Simulation summary

Crystal & Space group & Case & Method & Remark & Result \\
\hline
rhombohedral Li$_4$Mg & R$\bar{3}$m, no. 166 & (0001) facet & r2SCAN meta-GGA & on (0001), next to Li & r2SCAN activation energy for H$_2$ dissociation from the gas phase 0.189 eV; adsorption energy ΔE$_{ads}$ of H$_2$ dissociated into neighboring fragments, calculated with r2SCAN -1.13 eV; TS energy for H$_2$ bond scission calculated with the r2SCAN meta-GGA 0.19 eV \\
K2(N3)Br & R-3m & (10-14) surface & r2SCAN meta-GGA & on (10−14), nearest to N & r2SCAN activation energy for H$_2$ dissociation from the gas phase 1.617 eV; dissociation barrier of adsorbed H$_2$ (r2SCAN) 1.67 eV; TS energy for H$_2$ bond scission calculated with the r2SCAN meta-GGA 1.62 eV \\
Zr3O & P6322 & (11-21) surface & r2SCAN meta-GGA & on the first side of (11−21), with the saddle 0.50 eV below the gas & r2SCAN activation energy for H$_2$ dissociation from the gas phase 0 eV \\
tetragonal YPd$_2$O$_4$ & I4$_1$/a, no. 88 & (211) facet & r2SCAN meta-GGA & on (211), with the saddle 0.61 eV below the gas & r2SCAN activation energy for H$_2$ dissociation from the gas phase 0 eV \\
Mg5GaSn & C2/m & (10-1) surface & r2SCAN meta-GGA & on (10−1), nearest to Mg & r2SCAN activation energy for H$_2$ dissociation from the gas phase 0.668 eV; TS energy for H$_2$ bond scission calculated with the r2SCAN meta-GGA 0.67 eV \\
Lu3Tl & P63/mmc & (10-10) surface & r2SCAN meta-GGA & on (10−10) & r2SCAN activation energy for H$_2$ dissociation from the gas phase 0 eV \\
tetragonal La$_4$Sb$_2$Te & I$\bar{4}$2d, no. 122 & (001) facet & the study of a molecule's splitting in DFT (r2SCAN, on a path from the gas that only a learned potential relaxed) & on the second side of (001) & r2SCAN activation energy for H$_2$ dissociation from the gas phase 0 eV \\
Cu₂HgSnTe₂S₂(100) & C2 & - & r2SCAN meta-GGA & on (100), next to Cu and S & r2SCAN activation energy for H$_2$ dissociation from the gas phase 1.455 eV; TS energy for H$_2$ bond scission calculated with the r2SCAN meta-GGA 1.45 eV \\